DFT results

1. delafossite silver indium oxide [R-3m], Re_{Ag}, 1 out of 7: DFT-PBEsol (remark: doubtful: differences from other cells or methods may come from unequal k-meshes, smearings or other settings) highest spin moment of any atom 2.106 Bohr magnetons
2. PtNiF2(11-20) slab [R-3m], 7.0 Å thin film: HSE12 highest spin moment of any atom 1.798 Bohr magnetons
3. MnB2GeO6 [R-3]: r²SCAN+rVV10 highest spin moment of any atom 4.454 Bohr magnetons
4. europium dichloride(010) slab [Pnma], 8.8 Å thin film: vdW-DF2 highest spin moment of any atom 6.654 Bohr magnetons
5. TiVO4 [C2/m]: DFT-r2SCAN highest spin moment of any atom 0.767 Bohr magnetons
6. UIn3 [Pm-3m], Ga substituting for In, 1 in 24: rVV10 (remark: doubtful: the result may have an error that comes from the set-up or the analysis) highest spin moment of any atom 2.358 Bohr magnetons
7. hexagonal InGaO3 [P6_3/mmc], Mo_{In}, 1 out of 6: DFT-r2SCAN (remark: doubtful: two programs disagree under PBEsol) highest spin moment of any atom 2.502 Bohr magnetons
8. Cu2Cr3AsS8 [R-3m]: DFT-HSE06 highest spin moment of any atom 2.913 Bohr magnetons
9. wurtzite MgSe [P63mc], C substituting for Se, 1 in 24: mBEEF (remark: doubtful: differences from other cells or methods may come from unequal k-meshes, smearings or other settings) highest spin moment of any atom 0.725 Bohr magnetons
10. Co2AgCu [I4/mmm]: HISS (remark: doubtful: the cells may be in different spin or electronic states, so their differences needn't come from the stated change) highest spin moment of any atom 2.291 Bohr magnetons
11. U2PdS4 [Fdd2]: HLE17 (remark: doubtful: the moment doesn't fit the electron count, so bands are partly filled on this k-mesh) highest spin moment of any atom 2.489 Bohr magnetons
12. LiNiF3 [R-3]: WC highest spin moment of any atom 1.614 Bohr magnetons
13. VW4O12 [I4/mmm]: HSEsol highest spin moment of any atom 1.951 Bohr magnetons
14. Bi2Se2Te, P_{Se} (6-fold site) in a sheet, 1 out of 14: r²SCAN+rVV10 highest spin moment of any atom 0.239 Bohr magnetons
15. MgV2Cl6 [C2/m], two-dimensional (2D) nanosheet, 2 monolayers: HSE06+D3(BJ) (remark: not the ground state) highest spin moment of any atom 2.643 Bohr magnetons
16. CdCrF6 [R-3]: DFT (LDA) highest spin moment of any atom 1.998 Bohr magnetons